Calculated properties

1. SnGe3Se2S2 in Pm: DFT-LDA (remark: doubtful: it includes the strain energy of another functional's geometry) ΔE_mix vs. Pm SnGe3Se4 and Pm SnGe3S4 -1.889 meV atom⁻¹